DFT results

compound	space group	functional	shear modulus [GPa]	E [GPa]
Nb3Tc4Ga2	I4/mmm	r2SCAN	112	289
Magnéli phase Ti5O9	-	r2SCAN+U	88	229
Pt3Te4	R3m	r2SCAN+rVV10	18	48
ottemannite tin sesquisulfide	Pnma	r2SCAN+rVV10	19	48
Fe10Ta9Hf2Sr4Sb11S4	I-4m2	r2SCAN	68	171
Na4Ca4Mn8Sn3Sb5	P4mm	r2SCAN	26	66
Ni2SrAs	R-3m	PBEsol	35	93
InSiPS	P1	r2SCAN+rVV10	23	56